Simulation summary

Q: What does r²SCAN+rVV10 give for Li2ZrTeO6 (R3, no. 146)?
A: The compression modulus is 137 GPa.

Q: What does r2SCAN meta-GGA give for Ba2Ag2Sn (Immm)?
A: The compression modulus is 38 GPa.